First-principles data

DFT-HSE06 run on hafnia (HfO2) (space group No. 29), (H_i + Si_Hf) complex, charge 0, spin 1/2, about C1 symmetry, nucleus: O with 1 H at 1.00 Å and 3 Hf at 2.16 to 2.26 Å, 2.8 Å from the atom with the most spin (remark: this charge is never the stable one; the electron may be partly the host's own) finished: ¹⁷O isotropic hyperfine coupling constant = -66.2 MHz, ¹⁷O anisotropic HFCC A_aniso (A∥ = A_iso + 2A_aniso) = -15.7 MHz, nuclear quadrupole coupling constant of ¹⁷O = -5.41 MHz, asymmetry parameter η = 0.30, Voronoi spin population of the atom = 0.087 electrons, s-orbital spin population in the atom's PAW sphere = 0.008 electrons
DFT-HSE06 run on alpha-aluminum oxide, (Hf_Al + C_O) complex, charge 0, spin 1/2, about C1 symmetry, nucleus: O with 3 Al at 1.84 to 1.99 Å and 1 Hf at 2.06 Å, 4.05 Å from the atom with the most spin finished: ¹⁷O isotropic hyperfine coupling constant = -15.7 MHz, ¹⁷O anisotropic HFCC A_aniso (A∥ = A_iso + 2A_aniso) = -4.35 MHz, nuclear quadrupole coupling constant of ¹⁷O = 2.25 MHz, asymmetry parameter η = 0.80, Voronoi spin population of the atom = 0.023 electrons, s-orbital spin population in the atom's PAW sphere = 0.002 electrons